DFT results

Crystal, Symmetry, Case, Method, Result
IrRh2Zn, I-4m2, -, LDA, density of states N(E) averaged over approximately EF ± 0.2 eV 0.662 states/eV per atom; average Fermi velocity 3.823 10⁵ m/s
Al3B2As5, Imm2, at the lattice parameters of Ga3B2As5, HSE06, calculated band gap 1.35 eV
Ba3ZnN2O, P4/mmm, -, HSE06, calculated direct band gap 1.266 eV
TaNi2Ag, P4/mmm, -, HSE06, calculated band gap 0.00 eV
BaMgAsBr, P4/nmm, "+2% equibiaxial strain in (110), other strain components zero", PET-OMAD-S (machine-learned potential), total energy per atom referenced to zero strain 5.110 meV per atom; ⟨σ∥⟩ (tension positive) 1.360 GPa
YCuOTe, P4/nmm, -, PBEsol, bulk modulus K 84 GPa
Mg2BrI3, Pm, uniaxial strain ∥ [010]: +3%, r2SCAN+D3(BJ), mean atomic volume 33.2 A^3/atom
LaNi2Ga, R-3m, -, r2SCAN, density of states N(E) averaged over approximately EF ± 0.2 eV 0.709 states/eV per atom; average Fermi velocity 4.065 10⁵ m/s